First-principles data

formula & space group & system & functional & remark & result \\
\hline
Zn$_5$SnSe$_2$Te$_4$ & No. 156 & - & PET-MAD-S 1.6 (machine-learned potential) & - & lowest ω$_{opt}$(Γ) (< 0 if imaginary) 24.35 cm-1 \\
AgK$_2$Br$_7$ & No. 139 & - & LDA & - & lowest ω$_{opt}$(Γ) (< 0 if imaginary) -40.54 cm-1 \\
HfNbCSb & P-3m1 & - & PET-OMAD-S (machine-learned potential) & - & lowest ω$_{opt}$(Γ) (< 0 if imaginary) 67.78 cm-1 \\
Ta$_4$Au$_3$Co & No. 164 & - & LDA & - & lowest ω$_{opt}$(Γ) (< 0 if imaginary) 39.48 cm-1 \\
Ba4Ta2O9 & P63/m & -2.4% uniaxial strain along [1-100] & r2SCAN & - & lowest ω$_{opt}$(Γ) (< 0 if imaginary) 36.97 cm-1; average high-frequency dielectric constant 3.640; direction-averaged n(0) 1.908 \\
SbCl$_5$ & No. 14 & - & PET-MAD-S 1.6+D3(BJ) (machine-learned potential) & - & lowest ω$_{opt}$(Γ) (< 0 if imaginary) 22.65 cm-1 \\
Bi$_5$Cu$_4$U$_2$ & No. 139 & - & PET-OMat-S (machine-learned potential) & not the ground state & lowest ω$_{opt}$(Γ) (< 0 if imaginary) -40.17 cm-1 \\
TiNi6P & P4/mmm & - & MACE-MPA-0 (machine-learned potential) & - & lowest ω$_{opt}$(Γ) (< 0 if imaginary) 19.96 cm-1 \\
WLiNaO$_4$ & No. 82 & - & PET-OMat-S (machine-learned potential) & - & lowest ω$_{opt}$(Γ) (< 0 if imaginary) 139.7 cm-1 \\
C$_{18}$H$_{10}$Te$_2$ & No. 14 & - & HSE06+D3(BJ) & - & lowest ω$_{opt}$(Γ) (< 0 if imaginary) 28.35 cm-1 \\
Ag$_6$TaSb & No. 123 & - & HSE06 & doubtful: it relaxed to a cell whose proportions differ from the given one's by over 8% & lowest ω$_{opt}$(Γ) (< 0 if imaginary) 49.46 cm-1 \\
TlLaSeTe & No. 187 & - & PET-OMat-S (machine-learned potential) & - & lowest ω$_{opt}$(Γ) (< 0 if imaginary) 26.81 cm-1 \\
AgSbS$_{16}$F$_6$ & No. 15 & - & rVV10 & - & lowest ω$_{opt}$(Γ) (< 0 if imaginary) 23.49 cm-1 \\
LaMg$_4$Sr$_3$ & No. 123 & - & PET-OMat-S (machine-learned potential) & - & lowest ω$_{opt}$(Γ) (< 0 if imaginary) 46.94 cm-1 \\
HgGaSbTe & R3m & - & SevenNet-l3i5 (machine-learned potential) & - & lowest ω$_{opt}$(Γ) (< 0 if imaginary) 26.78 cm-1 \\
CH$_4$ & No. 217 & under an applied pressure of 0.5 GPa & vdW-DF & - & lowest ω$_{opt}$(Γ) (< 0 if imaginary) 262.3 cm-1 \\